Sc at the (11-21)[1-100] symmetric tilt grain boundary of hcp Ru, substituted for the most compressed Ru atom, one solute atom per 0.84 nm² of grain boundary by r²SCAN (remark: this method missed its lab check) → energy change on moving the solute from a substitutional site in bulk Ru to the segregation site -0.18 eV